rev-vdW-DF2 gives Al(C2H5)(dmap)* → Al(C2H5)* + dmap* on the Al-terminated NiAl(100) surface (dmap: 1-dimethylamino-2-propoxide) (remark: this method puts whole depositions too far uphill) a reaction energy (each species adsorbed separately) of -0.33 eV.
transition-state theory on RPBE with r2SCAN+rVV10's prefactor gives an adsorbed Au monomer on compressively strained Cu(110) (3%, biaxial) (remark: not checked against measurements) a rate per path of hopping in the second easiest direction (25 °C) of 12 s⁻¹, a rate per path of hopping in the second easiest direction (100 °C) of 2300 s⁻¹, a rate per path of hopping in the second easiest direction (250 °C) of 860000 s⁻¹ and a rate per path of hopping in the second easiest direction (400 °C) of 2.3e+07 s⁻¹.
r2SCAN+rVV10 gives the etch step (*O)3Si(CH3) + HCl(g) → (*O)2SiCl(CH3) + *OH (HCl breaking the Si-O back bond) on α-cristobalite SiO2 (101) slab, Si-CH3 coverage 4.9 nm⁻² (supercell cross-section 1.63 nm²) a zero-point correction to the activation barrier (from the adsorbed state) of 0.08 eV, a zero-point correction to the transition-state energy (relative to the separated reactants) of 0.13 eV, a zero-point correction to the adsorption energy before reaction of 0.05 eV and a zero-point correction to the reaction energy (from the separated reactants to the product) of 0.14 eV.
ωB97M-V//ωB97X-D3(BJ) predicts that the gas-phase dissociative electron attachment e⁻ + CrO2Et2 → CrO2Et + C2H5⁻ (remark: not checked against measurements; the double hybrid and the other functionals disagree) has a thermochemical threshold energy at 0 K of 2.00 eV.